DFT results

Q: What does r²SCAN+rVV10 with HSE06 band edges give for H at the S position in galena (PbS) (Fm-3m, No. 225) (in the growth that favours it most, with chemical potentials relative to the elements of -0.71 eV for H and -1.34 eV for S) (remark: not checked against measurements)?
A: The formation energy (charge +1, Fermi level at VBM) is 1.31 eV and the E_form (E_F at midgap) is 1.71 eV.

Q: What does r²SCAN give for Sb on Os's site at the I2 stacking fault on (0001) in Os (P63/mmc) (remark: this method missed its lab check; the reference site may not be converged)?
A: The change in fault energy per 1% of sites, estimated for a dilute random solid solution is -54.2 mJ/m².

Task: estimate the LAK on r²SCAN geometries result for a 3C-SiC crystal (F-43m) with 1.5×10²¹ vanadium atoms per cubic centimeter incorporated on 3.12% of its silicon sites (periodic array of neutral dopants, at the undoped r2SCAN lattice, site symmetry -42m, no spin-orbit coupling) (remark: not checked against measurements; another form is close in energy, and other methods may prefer it).
Answer: V share of the CB edge 11 % and exchange splitting of the conduction band minimum (minority minus majority spin) 0.031 eV

Q: What does r²SCAN on HSE06 geometries give for a Ge substitutional neighboring a Mg substitutional in diamond (C) (charge +1, spin 1/2, about Cs symmetry, nucleus: C with 3 C at 1.47 to 1.64 Å, 1 Mg at 1.83 Å and 1 Ge at 2.35 Å, 3.01 Å from the atom with the most spin, mean of 2 alike)?
A: The net unpaired spin inside the atomic Voronoi polyhedron is 0.044 electrons.

Task: estimate the RPBE on r²SCAN geometries result for Ca on Nb's site in Nb2N (P-31m) (rich limits set by the pure elements or spontaneous vacancies, ignoring other compounds) (remark: not checked against measurements).
Answer: solution energy of Ca under Nb-rich conditions, relative to bulk Ca 1.68 eV and solution energy of Ca under N-rich conditions, relative to bulk Ca 0.46 eV

Q: What does LAK on r²SCAN geometries give for a Ga atom (bonded to 4 O; 3.96 Å from the defect) at an O vacancy holding one H (charge +1; as H on metal; the missing O was bonded to 2 Ga and 1 Zn; nearest metals Ga at 2.1 Å, Zn at 2.4 Å, Ga at 2.5 Å, Ga at 2.6 Å and Zn at 3.2 Å) in amorphous Ga-Zn-O with Ga:Zn = 2:1 (remark: such values missed their lab check; a learned potential made the glass)?
A: The ⁷¹Ga QCC (C_Q) is 9.3 MHz.

Task: estimate the PBEsol on r²SCAN geometries result for La on Pd's site in Pd2Si (P-62m) (the lowest of the inequivalent sites, rich limits set by the pure elements or spontaneous vacancies, ignoring other compounds) (remark: not checked against measurements).
Answer: solution energy of La under Pd-rich conditions, relative to bulk La 0.60 eV and solution energy of La under Si-rich conditions, relative to bulk La -0.55 eV

Task: estimate the r²SCAN result for a Zn atom (bonded to 4 O; 3.84 Å from the defect) at an O vacancy (charge 0; the missing O was bonded to 1 In and 3 Zn; nearest metals In at 1.7 Å, Zn at 1.8 Å, Zn at 2.1 Å, Zn at 2.5 Å and In at 3.3 Å) in amorphous In-Zn-O with In:Zn = 1:3 (remark: not checked against measurements; a learned potential made the glass; it may ionize in a larger cell; with the core hole its sign may differ).
Answer: initial-state ΔBE(Zn 1s) vs. the Zn mean in the defect-free film -0.23 eV and initial-state ΔBE(Zn 1s) vs. the same atom without the defect 0.00 eV

Q: What does r²SCAN give for an O atom (bonded to 3 In and 1 Zn; 3.96 Å from the defect) at interstitial H (charge -1; as a hydroxyl; nearest metals Ga at 2.7 Å, Zn at 2.7 Å, In at 2.8 Å, In at 3.0 Å and In at 3.2 Å) in a-InGaZnO (In:Ga:Zn = 10:1:1) (remark: not checked against measurements; a learned potential made the glass; it may ionize in a larger cell; metals trap two of the electrons, and in HSE06 such forms are almost never as stable as charge +1; includes a lasting rearrangement of the glass; without the cell's charged background, about 0.2 eV higher per unit of positive charge; with the core hole its sign may differ)?
A: The initial-state ΔBE(O 1s) vs. the O mean in the defect-free film is -0.01 eV and the initial-state ΔBE(O 1s) vs. the same atom without the defect is -0.10 eV.

Q: What does DD-PBE0 on HSE06 geometries give for Mn at the Al position in alpha-Al2O3 (charge 0, spin 2, about C1 symmetry, nucleus: O with 3 Al at 1.83 to 1.95 Å and 1 Mn at 1.97 Å, 1.97 Å from the atom with the most spin)?
A: The ¹⁷O isotropic hyperfine coupling constant is -10.4 MHz, the anisotropic ¹⁷O hyperfine coupling constant b (A∥ = a + 2b) is -1.39 MHz, the electric quadrupole interaction constant eQV_zz/h of O-17 is 2.23 MHz and the net unpaired spin inside the atomic Voronoi polyhedron is 0.069 electrons.

Task: estimate the r²SCAN on r²SCAN+rVV10 geometries result for the reaction La-O + HCl → La-Cl + H-O of one molecule with one La-O bond in amorphous La2Hf2O7 network (mean over 2 typical bonds) (remark: the same calculation in r2SCAN+rVV10 missed its lab check on reaction energies; a learned potential made the glass; the search is unsure in glasses with a metal; at some sites the attacked bond doesn't fully break; at some sites it includes a lasting rearrangement of the glass).
Answer: reaction energy ΔE referenced to the isolated molecule and the bare glass, negative if favorable -0.30 eV

Task: estimate the PBE0-D3(BJ)//ωB97X-D3(BJ) result for the gas-phase ligand exchange Rh(CH3)F5 + Al(CH3)3 → Rh(CH3)2F4 + Al(CH3)2F (remark: not checked against measurements; a species has a lower, rearranged form; a far lower saddle may exist; a species is a high-lying quartet, not what would really form).
Answer: relative enthalpy of the transition state at 298 K, quartet path, step 2/2, versus separated reactants -361.4 kJ mol⁻¹

Q: What does PBEsol give for a single Ti adatom at a B step (with a triangular microfacet) of Ti(0001) (remark: functionals disagree on its spin)?
A: The energy at the lower step edge relative to the terrace is -0.842 eV.

Task: estimate the r²SCAN+rVV10 result for the band of the O-H stretch of weakly hydrogen-bonded OH bonded to Si (the 3rd highest in wavenumber of 3 such; one mode per cell) at the reacting site after the step Zr-O-H* + HfCl4 → Zr-O-HfCl3* + HCl (earlier: ZrCl4 binds at O-H and loses Cl as HCl, then H2O replaces the grafted group's Cl with OH, releasing HCl (three times)) on OH-terminated α-cristobalite SiO2(101) with 4.9 single Si-OH groups per nm² (1.6 nm² cell) (remark: the product may have lower forms).
Answer: mean bond distance of the stretching bonds 0.971 Å, Cartesian IFC between the bonded atoms in the bond direction 45.2 eV/Å² and hydrogen-bonding distance r(H···Cl) 2.37 Å

Task: estimate the r²SCAN result for N at the O position neighboring Zr at the Sc position in C-type Sc2O3 (in its lowest form at each charge) (remark: not checked against measurements).
Answer: defect relaxation volume in charge state +1 at E_F = E_VBM 4.3 Å^3 and trace of the relaxation volume tensor for q = +1, E_F at the CBM 5.6 Å^3

Q: What does PBEsol on HSE06 geometries give for Li on Mg's site next to Li on Mg's site in MgO (Fm-3m) (charge -1, spin 1/2, about C2v symmetry, nucleus: O with 4 Mg at 2.04 to 2.06 Å and 2 Li at 2.10 to 2.11 Å, 3.12 Å from the atom with the most spin) (remark: HSE06, which gave the structure, may spread the hole too far)?
A: The ¹⁷O isotropic hyperfine coupling constant is -4.70 MHz, the anisotropic ¹⁷O hyperfine coupling constant b (A∥ = a + 2b) is -14.6 MHz, the electric quadrupole interaction constant eQV_zz/h of O-17 is -1.59 MHz and the net unpaired spin inside the atomic Voronoi polyhedron is 0.097 electrons.

Q: What does r²SCAN with a full core hole give for an O atom (neighbours Zn at 1.86 Å (which has 3 O), Zn at 1.89 Å (4 O), In at 2.05 Å (5 O)) in amorphous InGaZnO4 with a low mass density of 5.24 g cm⁻³ (defect-free, quenched sample 8, 1 eV broadening, energy scale calibrated to ZnO's measured peak) (remark: not checked against measurements; a learned potential made the glass)?
A: The cross section at the 1st of 5 maxima in the O K-edge NEXAFS spectrum is 0.86 Mb, the oxygen K-edge photoabsorption cross section at peak 2 of 5 is 0.86 Mb, the O K-edge absorption cross section at the 3rd of 5 peaks is 0.84 Mb, the peak absorption cross section σ_peak at the oxygen K edge (4th peak out of 5) is 0.45 Mb and the peak absorption cross section σ_peak at the oxygen K edge (5th peak out of 5) is 0.45 Mb.

Q: What does r²SCAN give for Ga migration by the vacancy mechanism in CoSi2 (Fm-3m) (on Si's site, paired with a vacancy of Si) (remark: a structure wasn't relaxed in its final electronic state)?
A: The Q_Bader(Ga), lowest-energy state is 0.49 e, the μ(Ga) in the lowest-energy state is 0 Bohr magnetons, the relaxation volume Ω_rel of the lowest-energy state is -2.6 Å^3, the closest Ga-Co contact in the lowest-energy structure is 2.39 Å and the closest Ga-Si contact in the lowest-energy structure is 2.60 Å.

Task: estimate the ωB97M-V//ωB97X-D3(BJ) result for the NiPr2⁻ + MoCl5 fragmentation channel in DEA to gaseous MoCl5(NiPr2) (remark: not checked against measurements; spin-contaminated).
Answer: thermochemical onset at 0 K 0.34 eV

Q: What does r²SCAN give for the Mo(110)/BCC Ta(110) coincidence interface doped with Zn (one solute atom per 0.63 nm², matched at 9:8 surface cells, rotated by 19.5°, Ta strained by 1.1% and 1.1%) (remark: not checked against measurements; an idealized interface, with no sites tried inside the Ta; an atom of the conductor has entered the other material)?
A: The solute free-surface segregation energy, Mo fracture surface vs bulk Mo substitutional site (negative if favourable) is -1.79 eV.

Task: estimate the HSE06 result for Te on O's site in bixbyite In2O3 (Ia-3) (net spin 1 μB at charge +5 and 0 μB at charge +4) (remark: one charge is never the lowest (negative U); it has rearranged away from the named sites; an unsure charge correction; such values missed their lab check).
Answer: emission bandwidth at 0 K for electron capture by a center of charge +5 0.45 eV

Task: estimate the PBEsol ΔSCF on r²SCAN+rVV10 geometries result for a C atom (in C4F4; bonded to F and 2 C; C-F 1.35 Å, C-C 1.35 to 1.45 Å) of reacted hexafluorobutadiene (split into 2 × F (on Al) and C4F4 (on Al)) on clean (111) surface of aluminum (coverage 0.91 per nm²) (remark: its lab check passed, but had no case like this; other products may be lower).
Answer: C 1s binding energy (referenced to the Fermi level, calibrated to one measured line) 286.26 eV

Q: What does r²SCAN give for Se_N at a c-type screw threading dislocation in AlN (P6_3mc, No. 186) (Burgers vector [0001], line along [0001], lowest core structure found, one defect per 10.0 Å of line) (remark: this method missed its lab check in Si)?
A: The segregation energy to the dislocation with E_F at VBM + 1.18 eV, sign chosen so that positive means attraction is 4.15 eV and the segregation energy to the dislocation with E_F at VBM + 3.33 eV, sign chosen so that positive means attraction is 4.19 eV.

Q: What does r²SCAN+rVV10 give for migration of Co atoms through the bulk copper lattice (remark: the same calculation in r2SCAN missed its lab check)?
A: The relative energy of substitutional Co, referenced to the most stable Co state there is 0.00 eV and the energy of the Co_Cu–v_Cu pair above the most favourable Co configuration there is 1.25 eV.

Q: What does ωB97M-V//ωB97X-D3(BJ) give for the gas-phase dissociation Hf(NHMe)(NMe2)3⁻ → Hf(NMe2)3⁻ + NHMe (remark: not checked against measurements; the ion is at best metastable)?
A: The D(0 K) is 3.51 eV.

Task: estimate the r²SCAN+rVV10 result for Hf0.75Zr0.25O2:Ga (Pca2₁, 12.5% cation-site substitution, 3.12% of O sites vacant for charge balance) (stress-free, one quasi-random Hf21Zr7Ga4O62 cell).
Answer: effective coordination number of O 3.2 and mean interatomic distance from O to its bonded neighbors 2.098 Å

Task: estimate the HSE06 result for B at the C position neighboring a Si vacancy in 4H-SiC (on the hexagonal site of Si and the quasi-cubic site of C, net spin 0 μB at charge +3 and 1 μB at charge +2) (remark: it has rearranged away from the named sites; the spin is unsure; may be a broken-symmetry spin state; one charge is never the lowest (negative U)).
Answer: offset ΔQ of the potential energy curve minima for charge states +3 and +2 0.90 amu^½ Å and largest shift in atomic position between the relaxed +3 and +2 charge states 0.13 Å

Q: What does r²SCAN give for an O atom (bonded to 1 In and 2 Ga; 3.75 Å from the defect) at interstitial H (charge -1; as a hydroxyl; nearest metals Ga at 2.4 Å, Ga at 2.4 Å, Ga at 2.5 Å, Ga at 2.7 Å and In at 2.9 Å) in amorphous In-Ga-O with In:Ga = 1:2 (remark: such values missed their lab check; a learned potential made the glass; metals trap two of the electrons, and in HSE06 such forms are almost never as stable as charge +1; includes a lasting rearrangement of the glass)?
A: The ¹⁷O quadrupolar coupling constant C_Q is 4.53 MHz and the quadrupolar asymmetry parameter η_Q is 0.27.

Q: What does HSE06 give for an As vacancy near the interface of HfO2 on In-terminated InAs(001) (1.9 Å into the InAs from interface 1, the upper cation-terminated (001) face of InAs against HfO2, at a site bonded to 4 In) (remark: one site in one model; one charge is only metastable; includes a wider rearrangement of the stack; not converged with the cell's size; this method missed its lab check)?
A: The -1/-3 trap level above the InAs valence band edge is 1.09 eV, the E_CBM(InAs) − ε(-1/-3) is -0.84 eV, the -1/-3 trap level above the valence band edge of amorphous HfO2 is 3.57 eV, the E_c − E(-1/-3), amorphous HfO2 is 1.99 eV, the -2/-3 trap level above the InAs valence band edge is 0.93 eV and the E_CBM(InAs) − ε(-2/-3) is -0.69 eV.

Task: estimate the HSE06 ΔSCF on r²SCAN geometries result for an O atom (neighbours Zn at 1.92 Å (which has 4 O), Zn at 2.02 Å (4 O), Zn at 2.05 Å (3 O), In at 2.23 Å (5 O); 2.67 Å from the defect) at interstitial H (charge -1; as H on metal; nearest metals Zn at 1.7 Å, In at 2.1 Å, In at 3.0 Å, Zn at 3.3 Å and In at 3.9 Å) in amorphous In-Zn-O with In:Zn = 2:1 (remark: not checked against measurements; a learned potential made the glass; usually not the lowest form at this charge; without the cell's charged background, about 0.2 eV higher per unit of positive charge).
Answer: O 1s core-level binding energy shift relative to the O average in the defect-free film -0.49 eV

Q: What does r²SCAN+rVV10//rev-vdW-DF2 give for solid La(C5Me5)2(C5HMe4) (C5HMe4 has SMILES Cc1c(C)c(C)[cH-]c1C) (molecular crystal, space group P-1, 4 formula units per primitive cell, hypothetical packing copied from the Dy analogue) (remark: the same calculation in rev-vdW-DF2 missed its lab check on differences between like compounds)?
A: The static sublimation energy without vibrational contributions is 155.6 kJ mol⁻¹ and the enthalpy of sublimation at 298 K, estimated as the static sublimation energy minus 2RT is 150.6 kJ mol⁻¹.

Task: estimate the r²SCAN+rVV10 result for wurtzite-structure GaN with 16.7% of its cation sites occupied by In ((0001) film at -1% biaxial strain, one quasi-random Ga40In8N48 cell, lowest unconstrained path found for polarization reversal in 48 formula units).
Answer: V_TS per cation 23.98 Å^3, axial ratio c/a of the saddle-point configuration 1.684 and calculated E_g (at the transition state) 1.8 eV